DFT results

According to r2SCAN (VASP, on a learned potential's structure, cutoff ev: 450, mesh ang: 32), the Σ13(510) boundary of Cu with C occupying interstitial position 2 has an E_seg per defect of -0.75 eV.

At the r²SCAN level, a Σ7(123) grain boundary in Mo with a vacancy at the compressed site (2× supercell) shows an E_seg per defect of -1.54 eV, a grain boundary energy of 2.664 J m⁻², an excess volume of 0.358 Å and a GB resistance-area product (RA) of 0.932 fΩ m².

According to PET-MAD (a learned potential), a Σ17(410) grain boundary in Ir, second form, with S in hole 1 and N for its roomy atom, in a 2-fold cell has an E_seg per defect of -0.85 eV and an excess volume of 0.765 Å.

At the r²SCAN level, the Mo Σ3(112) grain boundary with O substituted at the loose site (2× supercell) shows an E_seg per defect of -0.27 eV and an excess volume of 0.616 Å.

According to r2SCAN (our DFT code, on a learned potential's structure, coarse mesh), the C-doped Mo Σ13(510) GB (C_i at site 1 + C_Mo at the tight site) has an E_seg per defect of -1.46 eV and a grain boundary energy of 0.11 J m⁻².

At the r2SCAN (VASP, on a learned potential's structure, coarse mesh) level, Mo Σ9(114) GB + O_i (site 1) + C_i (site 3) shows an E_seg per defect of -1.88 eV and a grain boundary energy of -0.72 J m⁻².

According to r²SCAN, the Cu Σ5(210) GB with a vacancy at its large-volume site (2× supercell) has an E_seg per defect of 0.136 eV, a grain boundary energy of 1.743 J m⁻², an excess volume of 0.700 Å and a GB resistance-area product (RA) of 0.296 fΩ m².

According to r²SCAN, the Σ19(331) GB of Co decorated with O in interstice 1 has an E_seg per defect of -1.52 eV and an excess volume of 0.444 Å.

At the r2SCAN (our DFT code, on a learned potential's structure, grain ang: 15, mesh ang: 32, relaxed ang: 10) level, the S-doped Cu Σ5(210) GB (interstitial site 1 + loose-site substitution) shows an E_seg per defect of -1.30 eV.

According to HSE06 (our DFT code, on a learned potential's structure, coarse mesh), the Σ5(310) grain boundary of Rh doped interstitially with B at site 1 has an E_seg per defect of -1.19 eV.

According to r2SCAN (our DFT code, on a learned potential's structure, grain ang: 15, mesh ang: 32, relaxed ang: 10), the Ru(11-22) GB with O_i at site 3 has an E_seg per defect of -0.2 eV.

According to r2SCAN (VASP, on a learned potential's structure, cutoff ev: 450, mesh ang: 32), the O-segregated Σ5(210) GB of Cu (2-fold cell, interstitial position 2) has an E_seg per defect of -1.08 eV and a grain boundary energy of 0.4 J m⁻².

At the r2SCAN (our DFT code, on a learned potential's structure, grain ang: 16, mesh ang: 32, relaxed ang: 10) level, a Σ5 twist (100) grain boundary in W with N in hole 2 shows an E_seg per defect of -3.27 eV and a grain boundary energy of 2.01 J m⁻².

According to r2SCAN (our DFT code, on a learned potential's structure, mesh ang: 24), a Σ11(113) grain boundary in Ir with Si for its roomy atom has an E_seg per defect of -0.28 eV.

At the r²SCAN level, the Ru(10-11) GB with C_i at site 1 and C_i at site 3 shows an E_seg per defect of -0.45 eV, a grain boundary energy of -0.53 J m⁻², an excess volume of 1.04 Å and a GB resistance-area product (RA) of 0.979 fΩ m².

At the r2SCAN (our DFT code, on a learned potential's structure, coarse mesh) level, a Σ13(134) grain boundary in W with H in hole 2 shows an E_seg per defect of -0.97 eV and a grain boundary energy of 1.93 J m⁻².

According to PET-MAD (a learned potential), the Cu Σ5(310) grain boundary co-doped with one S atom in void 1 and one O atom in place of Cu at the roomy site has an E_seg per defect of -0.8 eV, a grain boundary energy of -0.33 J m⁻² and an excess volume of 1.44 Å.

At the r2SCAN (VASP, mesh ang: 32) level, a Σ27(115) grain boundary in Co with C for its tight atom shows an E_seg per defect of -0.82 eV.

At the LDA (VASP, mesh ang: 32) level, a Σ11(113) grain boundary in Co with P for its roomy atom shows an E_seg per defect of 0.0200 eV.

At the r2SCAN (VASP, on a learned potential's structure, cutoff ev: 450, mesh ang: 32, semicore: True) level, a Σ5(310) grain boundary in Mo with S in hole 1 and S in hole 3 shows an E_seg per defect of -2.38 eV.

At the LDA (VASP, on a learned potential's structure) level, the Σ19(331) GB of Ir decorated with P in interstice 1 shows an E_seg per defect of -2.26 eV and a grain boundary energy of -0.61 J m⁻².

At the r2SCAN (VASP, on a learned potential's structure, cutoff ev: 450, mesh ang: 32, semicore: True) level, the Rh Σ5(210) grain boundary co-doped with one B atom in void 1 and one Si atom in place of Rh at the roomy site shows an E_seg per defect of -0.88 eV.

According to r2SCAN (our DFT code, on a learned potential's structure, coarse mesh), a Σ13(134) iridium grain boundary with F substituted at the spacious site, N substituted at the compressed site and one C atom in interstitial void 3 has an E_seg per defect of -0.74 eV and a grain boundary energy of 0.92 J m⁻².

At the r²SCAN level, the Σ3 twist (110) tungsten grain boundary with an impurity O atom occupying interstice 1 shows an E_seg per defect of -1.65 eV and an excess volume of 0.328 Å.